hydroxylated m-HfO2(-111) (2.3 terminal OH and 2.3 μ-OH per nm²), band of the bend of OH bonded to two Hf (the lower in wavenumber of 2 such; one mode per cell) at the reacting site before the step O-H* + ZnEt2 → O-ZnEt* + C2H6, cell area 1.3 nm² by rev-vdW-DF2 (remark: not checked against measurements) → IIR per cell (E ⊥ surface) 29 km/mol
amorphous SiO2 with 4.1 OH per nm², reaction Mo(CO)6 → Mo(CO)5* + CO at a full inhibitor layer of benzotriazole (bound by benzotriazole + OH* → C6H4N3* + H2O; 2.1 per nm²), 1.45 nm² cell, gas at 10 Pa by transition-state theory on ωB97M-V//r²SCAN+rVV10 (remark: not checked against measurements; one patch of a glass that a learned potential made; the slab has a lower form; with estimated vibrations) → log10 of the site-normalized net reaction rate in s⁻¹ at 150 °C, with competing channels neglected -7.9, log10 of the site-normalized net reaction rate in s⁻¹ at 250 °C, with competing channels neglected -6.5, log10 of the site-normalized net reaction rate in s⁻¹ at 350 °C, with competing channels neglected -5.5
reaction Ru(acac)2(CO)2* → Ru(acac)2(CO)* + CO* on Ru(0001), acac: acetylacetonate by RPBE//rev-vdW-DF2 → apparent activation barrier, referenced to the gas-phase reactant 0.56 eV
Rh(CO)2* fragmentation step giving Rh(CO)* + CO* on an Rh(211) slab by harmonic transition-state theory on rev-vdW-DF2 (remark: this method missed its lab check on barriers) → lg(k_fwd/s⁻¹) at 200 °C 10.4, lg(k_fwd/s⁻¹) at 300 °C 10.7, lg(k_fwd/s⁻¹) at 400 °C 11.0, log10 of the reverse rate constant in s⁻¹ at 300 °C, per site at unit coverages 9.5
InGaZnO4 (P2/m), lithium-on-zinc substitution, ordered cation sublattice, most stable configuration taken separately for each charge state by DD-r²SCAN (remark: not checked against measurements) → relaxation volume in charge state +1 with the Fermi level at the valence band maximum 3.0 Å3, relaxation volume ΔV_rel of the +1 charge state, Fermi energy at the conduction band edge 6.6 Å3
Ta at a Σ = 11 (113)[1-10] symmetric tilt GB in body-centred cubic Mo, one impurity atom per 0.99 nm² by r²SCAN (remark: this method missed its lab check) → segregation energy at the most stable site, relative to a substitutional site in bulk Mo (negative = favorable segregation) -0.42 eV
wurtzite AlN, complex formed by a boron-on-aluminum substitution and a germanium-on-aluminum substitution, most favourable atomic arrangement for each defect charge by HSE (remark: its two charges lie on unlike sites or axes; not checked against measurements) → thermodynamic transition level ε(+1/-1) relative to the valence band maximum at a hydrostatic volumetric strain of -1.5% 4.615 eV, thermodynamic transition level ε(+1/-1) relative to the valence band maximum at a hydrostatic volumetric strain of +1.5% 4.358 eV, ε(+1/-1) − E_VBM at -2% biaxial (001) strain 4.855 eV, ε(+1/-1) − E_VBM at +2% biaxial (001) strain 4.031 eV, (+1/-1) charge transition level above the VBM at -1% strain under uniaxial stress along [100], most favorable defect orientation 4.506 eV, (+1/-1) charge transition level above the VBM at +1% strain under uniaxial stress along [100], most favorable defect orientation 4.379 eV
H2S adsorbed on GaAs(110), with one OH on each top Ga and one H on each top As, coverage 0.74 per nm², intact by r²SCAN+rVV10 (remark: the surface is metastable, as it has a lower form; at best metastable, as a reacted form is lower in r2SCAN+rVV10) → net Bader charge of the adsorbate 0.01 e, adsorption-induced vacuum level shift 0.08 eV
Mg–Ca pair (neutral atoms, isolated), ΔE = E_pair − ΣE_atom, lowest electronic state identified by scalar-relativistic r²SCAN (remark: not checked against measurements) → pair interaction energy at an interatomic distance of 1.5 Å 12.64 eV, pair interaction energy at an interatomic distance of 1.6 Å 9.423 eV, pair interaction energy at an interatomic distance of 1.8 Å 5.656 eV, pair interaction energy at an interatomic distance of 2 Å 3.656 eV, pair interaction energy at an interatomic distance of 2.2 Å 2.458 eV, pair interaction energy at an interatomic distance of 2.4 Å 1.486 eV
oxygen vacancy in amorphous In–Zn–O (In:Zn = 5:1), N = 174 atoms, sample 4, EF − E_CBM = 0, with respect to ½O2 by HSE (remark: a learned potential made the glass; not checked against measurements; corrected for the glass's own relaxation) → combined formation (lowest) and long-range migration energy, E_f + Eb, in the +2 charge state 2.24 eV
CH2C(O)CC(CH)O* fragmentation step giving CH2C(O)CCO* + CH* on an Ir(211) slab by harmonic transition-state theory on optB88-vdW//rev-vdW-DF2 (remark: the same calculation in rev-vdW-DF2 missed its lab check on barriers) → lg(k_fwd/s⁻¹) at 200 °C 0.2, lg(k_fwd/s⁻¹) at 300 °C 2.6, lg(k_fwd/s⁻¹) at 400 °C 4.3, log10 of the reverse rate constant in s⁻¹ at 300 °C, per site at unit coverages 1.1
Si (Fd-3m), Bi substituting for Si at the 30° Shockley partial, Burgers vector 1/6⟨112⟩, line along ⟨110⟩, glide plane (111), core structure: glide set, with its core atoms paired along the line, one defect per 15.4 Å of line by HSE06 on r²SCAN geometries (remark: the same calculation in r2SCAN missed its lab check) → defect–dislocation interaction energy, attraction counted as positive, Fermi energy 0.16 eV above the valence band edge 0.32 eV, defect–dislocation interaction energy, attraction counted as positive, Fermi energy 1.11 eV above the valence band edge 0.48 eV